trigonal MgLaAg₂Hg₂ (space group P3̄m1, #164) / r2SCAN (remark: without LO-TO splitting) / highest Γ-point phonon frequency 185 cm^-1